Computed values

Mn₂B (dimanganese boride) in I4/mcm by DFT-PBEsol (remark: without LO-TO splitting) => top optical phonon 636 cm-1
rock-salt scandium arsenide, under 5 GPa pressure by PET-OMAD-S (machine-learned potential) => longitudinal speed of sound in a polycrystal 5.780 km/s, transverse speed of sound in a polycrystal 3.240 km/s, elastic Debye temperature 403.6 K
Ag₇Li in Fm3̄m, constrained to the LiPt₇ lattice by DFT-PBEsol => phonon-limited resistivity at 300 K 1.9 μΩ cm
smithsonite (zinc carbonate) in R3̄c by rSCAN => hole mass (harmonic mean over directions) 1.675 m_e